detailed balance with unit sticking on rev-vdW-DF2 predicts that MoO2I on Mo(110) (remark: this method missed its lab check on binding energies; a bond is so stretched that an adsorbate may be little more than its pieces; some starts fell apart, so it may be short-lived) has a log10 of the desorption rate constant in s⁻¹ at 200 °C of -47.3, a log10 of the desorption rate constant in s⁻¹ at 300 °C of -35.8 and a log10 of the desorption rate constant in s⁻¹ at 400 °C of -27.7.
detailed balance with unit sticking on rev-vdW-DF2 predicts that Ru(0001) slab with adsorbed cyclo[C(CH(CH3)2)CH2CH2C(CH3)CHCH] (remark: this method missed its lab check on binding energies) has a log10 of the desorption rate constant in s⁻¹ at 200 °C of -8.0, a log10 of the desorption rate constant in s⁻¹ at 300 °C of -3.3 and a log10 of the desorption rate constant in s⁻¹ at 400 °C of 0.0.